Calculated properties

gaseous RhF2, name: rhodium difluoride by binary-encounter-Bethe (BEB) theory on Hartree-Fock orbitals with an ωB97M-V threshold (remark: not checked against measurements; Hartree-Fock's electronic state may differ from DFT's) -> Maxwellian EII rate coefficient at kT_e = 2 eV 3.6e-17 m³/s, Maxwellian EII rate coefficient at kT_e = 3 eV 4.4e-16 m³/s, Maxwellian EII rate coefficient at kT_e = 5 eV 4.2e-15 m³/s, Maxwellian EII rate coefficient at kT_e = 10 eV 2.9e-14 m³/s
gaseous TiBr4, name: titanium tetrabromide by binary-encounter-Bethe (BEB) theory on Hartree-Fock orbitals with an ωB97M-V threshold (remark: not checked against measurements; Hartree-Fock's electronic state may differ from DFT's) -> Maxwellian EII rate coefficient at kT_e = 2 eV 4.4e-16 m³/s, Maxwellian EII rate coefficient at kT_e = 3 eV 4e-15 m³/s, Maxwellian EII rate coefficient at kT_e = 5 eV 2.7e-14 m³/s, Maxwellian EII rate coefficient at kT_e = 10 eV 1.4e-13 m³/s
gaseous Sc(MeCp)3, name: tris(methylcyclopentadienyl)scandium by binary-encounter-Bethe (BEB) theory on Hartree-Fock orbitals with an ωB97M-V threshold (remark: not checked against measurements; Hartree-Fock's electronic state may differ from DFT's) -> Maxwellian EII rate coefficient at kT_e = 2 eV 2.6e-15 m³/s, Maxwellian EII rate coefficient at kT_e = 3 eV 1.4e-14 m³/s, Maxwellian EII rate coefficient at kT_e = 5 eV 7.2e-14 m³/s, Maxwellian EII rate coefficient at kT_e = 10 eV 3.2e-13 m³/s
gaseous SiH2FCl, name: chlorofluorosilane by binary-encounter-Bethe (BEB) theory on Hartree-Fock orbitals with an ωB97M-V threshold (remark: not checked against measurements) -> Maxwellian EII rate coefficient at kT_e = 2 eV 7.1e-17 m³/s, Maxwellian EII rate coefficient at kT_e = 3 eV 8.2e-16 m³/s, Maxwellian EII rate coefficient at kT_e = 5 eV 6.9e-15 m³/s, Maxwellian EII rate coefficient at kT_e = 10 eV 4.3e-14 m³/s
gaseous BMeBr, name: bromo(methyl)boron by binary-encounter-Bethe (BEB) theory on Hartree-Fock orbitals with an ωB97M-V threshold (remark: not checked against measurements) -> Maxwellian EII rate coefficient at kT_e = 2 eV 4e-16 m³/s, Maxwellian EII rate coefficient at kT_e = 3 eV 2.6e-15 m³/s, Maxwellian EII rate coefficient at kT_e = 5 eV 1.4e-14 m³/s, Maxwellian EII rate coefficient at kT_e = 10 eV 6.8e-14 m³/s
gaseous AlCl(NCO), name: chloro(isocyanato)aluminium by binary-encounter-Bethe (BEB) theory on Hartree-Fock orbitals with an ωB97M-V threshold (remark: not checked against measurements) -> Maxwellian EII rate coefficient at kT_e = 2 eV 2.9e-16 m³/s, Maxwellian EII rate coefficient at kT_e = 3 eV 2.1e-15 m³/s, Maxwellian EII rate coefficient at kT_e = 5 eV 1.3e-14 m³/s, Maxwellian EII rate coefficient at kT_e = 10 eV 6.6e-14 m³/s
gaseous ZrCpF, name: (cyclopentadienyl)fluorozirconium by binary-encounter-Bethe (BEB) theory on Hartree-Fock orbitals with an ωB97M-V threshold (remark: not checked against measurements; Hartree-Fock's electronic state may differ from DFT's) -> Maxwellian EII rate coefficient at kT_e = 2 eV 1.7e-15 m³/s, Maxwellian EII rate coefficient at kT_e = 3 eV 7.8e-15 m³/s, Maxwellian EII rate coefficient at kT_e = 5 eV 3.3e-14 m³/s, Maxwellian EII rate coefficient at kT_e = 10 eV 1.3e-13 m³/s
gaseous Mo(OH)4, name: tetrahydroxomolybdenum by binary-encounter-Bethe (BEB) theory on Hartree-Fock orbitals with an ωB97M-V threshold (remark: not checked against measurements; Hartree-Fock's electronic state may differ from DFT's) -> Maxwellian EII rate coefficient at kT_e = 2 eV 1.9e-16 m³/s, Maxwellian EII rate coefficient at kT_e = 3 eV 1.5e-15 m³/s, Maxwellian EII rate coefficient at kT_e = 5 eV 1e-14 m³/s, Maxwellian EII rate coefficient at kT_e = 10 eV 6.2e-14 m³/s
gaseous MoCl2(OEt), name: dichloro(ethoxo)molybdenum by binary-encounter-Bethe (BEB) theory on Hartree-Fock orbitals with an ωB97M-V threshold (remark: not checked against measurements; Hartree-Fock's electronic state may differ from DFT's) -> Maxwellian EII rate coefficient at kT_e = 2 eV 3e-16 m³/s, Maxwellian EII rate coefficient at kT_e = 3 eV 2.7e-15 m³/s, Maxwellian EII rate coefficient at kT_e = 5 eV 1.9e-14 m³/s, Maxwellian EII rate coefficient at kT_e = 10 eV 1.1e-13 m³/s
gaseous Zn(iPr), name: isopropylzinc by binary-encounter-Bethe (BEB) theory on Hartree-Fock orbitals with an ωB97M-V threshold (remark: not checked against measurements) -> Maxwellian EII rate coefficient at kT_e = 2 eV 9.2e-16 m³/s, Maxwellian EII rate coefficient at kT_e = 3 eV 4.6e-15 m³/s, Maxwellian EII rate coefficient at kT_e = 5 eV 2.1e-14 m³/s, Maxwellian EII rate coefficient at kT_e = 10 eV 9.1e-14 m³/s
gaseous IrMe3, name: trimethyliridium by binary-encounter-Bethe (BEB) theory on Hartree-Fock orbitals with an ωB97M-V threshold (remark: not checked against measurements; Hartree-Fock's electronic state may differ from DFT's) -> Maxwellian EII rate coefficient at kT_e = 2 eV 7.3e-16 m³/s, Maxwellian EII rate coefficient at kT_e = 3 eV 4.6e-15 m³/s, Maxwellian EII rate coefficient at kT_e = 5 eV 2.5e-14 m³/s, Maxwellian EII rate coefficient at kT_e = 10 eV 1.2e-13 m³/s
gaseous ScCl3(NH3), name: amminetrichloroscandium by binary-encounter-Bethe (BEB) theory on Hartree-Fock orbitals with an ωB97M-V threshold (remark: not checked against measurements; Hartree-Fock's electronic state may differ from DFT's) -> Maxwellian EII rate coefficient at kT_e = 2 eV 2.6e-16 m³/s, Maxwellian EII rate coefficient at kT_e = 3 eV 2.7e-15 m³/s, Maxwellian EII rate coefficient at kT_e = 5 eV 2e-14 m³/s, Maxwellian EII rate coefficient at kT_e = 10 eV 1.1e-13 m³/s
gaseous NbOBr2, name: dibromooxoniobium by binary-encounter-Bethe (BEB) theory on Hartree-Fock orbitals with an ωB97M-V threshold (remark: not checked against measurements; Hartree-Fock's electronic state may differ from DFT's) -> Maxwellian EII rate coefficient at kT_e = 2 eV 3e-16 m³/s, Maxwellian EII rate coefficient at kT_e = 3 eV 2.6e-15 m³/s, Maxwellian EII rate coefficient at kT_e = 5 eV 1.8e-14 m³/s, Maxwellian EII rate coefficient at kT_e = 10 eV 9.2e-14 m³/s
gaseous SiMeCl3, name: trichloro(methyl)silane by binary-encounter-Bethe (BEB) theory on Hartree-Fock orbitals with an ωB97M-V threshold (remark: not checked against measurements) -> Maxwellian EII rate coefficient at kT_e = 2 eV 1.8e-16 m³/s, Maxwellian EII rate coefficient at kT_e = 3 eV 2e-15 m³/s, Maxwellian EII rate coefficient at kT_e = 5 eV 1.6e-14 m³/s, Maxwellian EII rate coefficient at kT_e = 10 eV 9.4e-14 m³/s
gaseous Te(NHMe)2, name: bis(methylamido)tellurium by binary-encounter-Bethe (BEB) theory on Hartree-Fock orbitals with an ωB97M-V threshold (remark: not checked against measurements) -> Maxwellian EII rate coefficient at kT_e = 2 eV 8.6e-16 m³/s, Maxwellian EII rate coefficient at kT_e = 3 eV 5.1e-15 m³/s, Maxwellian EII rate coefficient at kT_e = 5 eV 2.7e-14 m³/s, Maxwellian EII rate coefficient at kT_e = 10 eV 1.2e-13 m³/s
gaseous MoH2, name: molybdenum dihydride by binary-encounter-Bethe (BEB) theory on Hartree-Fock orbitals with an ωB97M-V threshold (remark: not checked against measurements; Hartree-Fock's electronic state may differ from DFT's) -> Maxwellian EII rate coefficient at kT_e = 2 eV 4.2e-16 m³/s, Maxwellian EII rate coefficient at kT_e = 3 eV 2.8e-15 m³/s, Maxwellian EII rate coefficient at kT_e = 5 eV 1.5e-14 m³/s, Maxwellian EII rate coefficient at kT_e = 10 eV 6.1e-14 m³/s
gaseous Y(OH)3, name: trihydroxoyttrium by binary-encounter-Bethe (BEB) theory on Hartree-Fock orbitals with an ωB97M-V threshold (remark: not checked against measurements; Hartree-Fock's electronic state may differ from DFT's) -> Maxwellian EII rate coefficient at kT_e = 2 eV 1.8e-16 m³/s, Maxwellian EII rate coefficient at kT_e = 3 eV 1.6e-15 m³/s, Maxwellian EII rate coefficient at kT_e = 5 eV 1.1e-14 m³/s, Maxwellian EII rate coefficient at kT_e = 10 eV 6.1e-14 m³/s
gaseous MoCl(CO)5, name: pentacarbonylchloromolybdenum by binary-encounter-Bethe (BEB) theory on Hartree-Fock orbitals with an ωB97M-V threshold (remark: not checked against measurements; Hartree-Fock's electronic state may differ from DFT's) -> Maxwellian EII rate coefficient at kT_e = 2 eV 5.4e-16 m³/s, Maxwellian EII rate coefficient at kT_e = 3 eV 3.8e-15 m³/s, Maxwellian EII rate coefficient at kT_e = 5 eV 2.3e-14 m³/s, Maxwellian EII rate coefficient at kT_e = 10 eV 1.2e-13 m³/s
gaseous RuCl2Br2, name: dibromodichlororuthenium by binary-encounter-Bethe (BEB) theory on Hartree-Fock orbitals with an ωB97M-V threshold (remark: not checked against measurements; Hartree-Fock's electronic state may differ from DFT's) -> Maxwellian EII rate coefficient at kT_e = 2 eV 3.6e-16 m³/s, Maxwellian EII rate coefficient at kT_e = 3 eV 3.2e-15 m³/s, Maxwellian EII rate coefficient at kT_e = 5 eV 2.2e-14 m³/s, Maxwellian EII rate coefficient at kT_e = 10 eV 1.2e-13 m³/s
gaseous SnH, name: tin monohydride by binary-encounter-Bethe (BEB) theory on Hartree-Fock orbitals with an ωB97M-V threshold (remark: not checked against measurements) -> Maxwellian EII rate coefficient at kT_e = 2 eV 9.9e-16 m³/s, Maxwellian EII rate coefficient at kT_e = 3 eV 4.8e-15 m³/s, Maxwellian EII rate coefficient at kT_e = 5 eV 2e-14 m³/s, Maxwellian EII rate coefficient at kT_e = 10 eV 6.7e-14 m³/s
gaseous Si(NH3), name: amminesilicon by binary-encounter-Bethe (BEB) theory on Hartree-Fock orbitals with an ωB97M-V threshold (remark: not checked against measurements) -> Maxwellian EII rate coefficient at kT_e = 2 eV 2.7e-15 m³/s, Maxwellian EII rate coefficient at kT_e = 3 eV 1e-14 m³/s, Maxwellian EII rate coefficient at kT_e = 5 eV 3.5e-14 m³/s, Maxwellian EII rate coefficient at kT_e = 10 eV 1e-13 m³/s
gaseous MoCp(CO)2, name: dicarbonyl(cyclopentadienyl)molybdenum by binary-encounter-Bethe (BEB) theory on Hartree-Fock orbitals with an ωB97M-V threshold (remark: not checked against measurements; its ionization threshold is unsure; Hartree-Fock's electronic state may differ from DFT's) -> Maxwellian EII rate coefficient at kT_e = 2 eV 1.1e-15 m³/s, Maxwellian EII rate coefficient at kT_e = 3 eV 6.5e-15 m³/s, Maxwellian EII rate coefficient at kT_e = 5 eV 3.3e-14 m³/s, Maxwellian EII rate coefficient at kT_e = 10 eV 1.5e-13 m³/s
gaseous Ir(C5Me5)(C2H4), name: (ethylene)(pentamethylcyclopentadienyl)iridium by binary-encounter-Bethe (BEB) theory on Hartree-Fock orbitals with an ωB97M-V threshold (remark: not checked against measurements; Hartree-Fock's electronic state may differ from DFT's) -> Maxwellian EII rate coefficient at kT_e = 2 eV 1.9e-15 m³/s, Maxwellian EII rate coefficient at kT_e = 3 eV 1.1e-14 m³/s, Maxwellian EII rate coefficient at kT_e = 5 eV 5.5e-14 m³/s, Maxwellian EII rate coefficient at kT_e = 10 eV 2.6e-13 m³/s
gaseous GaMe2(vinyl), name: dimethyl(vinyl)gallium by binary-encounter-Bethe (BEB) theory on Hartree-Fock orbitals with an ωB97M-V threshold (remark: not checked against measurements) -> Maxwellian EII rate coefficient at kT_e = 2 eV 3.7e-16 m³/s, Maxwellian EII rate coefficient at kT_e = 3 eV 2.9e-15 m³/s, Maxwellian EII rate coefficient at kT_e = 5 eV 1.9e-14 m³/s, Maxwellian EII rate coefficient at kT_e = 10 eV 9.7e-14 m³/s
gaseous TaHF, name: fluorohydridotantalum by binary-encounter-Bethe (BEB) theory on Hartree-Fock orbitals with an ωB97M-V threshold (remark: not checked against measurements; Hartree-Fock's electronic state may differ from DFT's; a ground state's spin is unsure) -> Maxwellian EII rate coefficient at kT_e = 2 eV 5.1e-16 m³/s, Maxwellian EII rate coefficient at kT_e = 3 eV 2.9e-15 m³/s, Maxwellian EII rate coefficient at kT_e = 5 eV 1.4e-14 m³/s, Maxwellian EII rate coefficient at kT_e = 10 eV 5.8e-14 m³/s
gaseous As(SH), name: (sulfanyl)arsenic by binary-encounter-Bethe (BEB) theory on Hartree-Fock orbitals with an ωB97M-V threshold (remark: not checked against measurements) -> Maxwellian EII rate coefficient at kT_e = 2 eV 5e-16 m³/s, Maxwellian EII rate coefficient at kT_e = 3 eV 3.2e-15 m³/s, Maxwellian EII rate coefficient at kT_e = 5 eV 1.7e-14 m³/s, Maxwellian EII rate coefficient at kT_e = 10 eV 7.3e-14 m³/s
gaseous RuCp(allyl), name: (allyl)(cyclopentadienyl)ruthenium by binary-encounter-Bethe (BEB) theory on Hartree-Fock orbitals with an ωB97M-V threshold (remark: not checked against measurements; Hartree-Fock's electronic state may differ from DFT's) -> Maxwellian EII rate coefficient at kT_e = 2 eV 1.4e-15 m³/s, Maxwellian EII rate coefficient at kT_e = 3 eV 8e-15 m³/s, Maxwellian EII rate coefficient at kT_e = 5 eV 4e-14 m³/s, Maxwellian EII rate coefficient at kT_e = 10 eV 1.8e-13 m³/s
gaseous ZnMe2(py), name: dimethyl(pyridine)zinc by binary-encounter-Bethe (BEB) theory on Hartree-Fock orbitals with an ωB97M-V threshold (remark: not checked against measurements) -> Maxwellian EII rate coefficient at kT_e = 2 eV 6.5e-16 m³/s, Maxwellian EII rate coefficient at kT_e = 3 eV 4.7e-15 m³/s, Maxwellian EII rate coefficient at kT_e = 5 eV 2.8e-14 m³/s, Maxwellian EII rate coefficient at kT_e = 10 eV 1.4e-13 m³/s
gaseous AsH2(CF3), name: (trifluoromethyl)arsine by binary-encounter-Bethe (BEB) theory on Hartree-Fock orbitals with an ωB97M-V threshold (remark: not checked against measurements) -> Maxwellian EII rate coefficient at kT_e = 2 eV 1e-16 m³/s, Maxwellian EII rate coefficient at kT_e = 3 eV 9.8e-16 m³/s, Maxwellian EII rate coefficient at kT_e = 5 eV 7.3e-15 m³/s, Maxwellian EII rate coefficient at kT_e = 10 eV 4.4e-14 m³/s
gaseous ZnEt(NCO), name: ethyl(isocyanato)zinc by binary-encounter-Bethe (BEB) theory on Hartree-Fock orbitals with an ωB97M-V threshold (remark: not checked against measurements) -> Maxwellian EII rate coefficient at kT_e = 2 eV 1.8e-16 m³/s, Maxwellian EII rate coefficient at kT_e = 3 eV 1.7e-15 m³/s, Maxwellian EII rate coefficient at kT_e = 5 eV 1.3e-14 m³/s, Maxwellian EII rate coefficient at kT_e = 10 eV 7.2e-14 m³/s
gaseous AlH3(NEtMe2), name: (ethyldimethylamine)trihydridoaluminium (DMEAA) by binary-encounter-Bethe (BEB) theory on Hartree-Fock orbitals with an ωB97M-V threshold (remark: not checked against measurements) -> Maxwellian EII rate coefficient at kT_e = 2 eV 5.1e-16 m³/s, Maxwellian EII rate coefficient at kT_e = 3 eV 3.9e-15 m³/s, Maxwellian EII rate coefficient at kT_e = 5 eV 2.4e-14 m³/s, Maxwellian EII rate coefficient at kT_e = 10 eV 1.2e-13 m³/s
gaseous InMe2(dmae), name: (2-dimethylaminoethoxo)dimethylindium by binary-encounter-Bethe (BEB) theory on Hartree-Fock orbitals with an ωB97M-V threshold (remark: not checked against measurements) -> Maxwellian EII rate coefficient at kT_e = 2 eV 6e-16 m³/s, Maxwellian EII rate coefficient at kT_e = 3 eV 4.4e-15 m³/s, Maxwellian EII rate coefficient at kT_e = 5 eV 2.8e-14 m³/s, Maxwellian EII rate coefficient at kT_e = 10 eV 1.5e-13 m³/s